Calculated properties

With r2SCAN, we obtain for tetragonal Y<sub>5</sub>Sb<sub>4</sub>S (I4/m, #87) a G of 43 GPa and a Young's modulus of 107 GPa.

Calculations on Zr5FeSb3 (P63/mcm) with r2SCAN yield a bulk modulus K of 119 GPa.

Calculations on the (20-21) surface of Nb2CAs MAX phase (P63/mmc) with r2SCAN yield a γ<sub>surf</sub> of 1.9 J m⁻².

With r2SCAN+rVV10, we obtain for orthorhombic Y<sub>5</sub>Al<sub>2</sub>Te<sub>2</sub> (Cmce, #64) a heat of formation of -1.0 eV/atom.

Calculations on the (110) surface of Ti2NbZn (Fm-3m) with r2SCAN yield a WF of 4.2 eV.

Calculations on monoclinic RbCrV<sub>2</sub>O<sub>7</sub> (P2/c, #13) with r2SCAN+rVV10 yield a G of 49 GPa and a Young's modulus of 120 GPa.

With PBE0, we obtain for Sr24Ca7MnO32 (R3m) (remark: the magnetic order is undecided) a magnetic moment per atom of 0.1 μ_B/atom.

With r2SCAN, we obtain for the (11-2) surface of monoclinic Y<sub>5</sub>Re<sub>2</sub>O<sub>12</sub> (C2/m, #12) an E<sub>vac</sub> − E<sub>VBM</sub> of 3.6 eV.